DFT results

revPBE+D3 predicts that a 2D sheet of In2TeSe (R3m, No. 160) (2-layer slab) (remark: doubtful) has an ionization potential of 5.7 eV.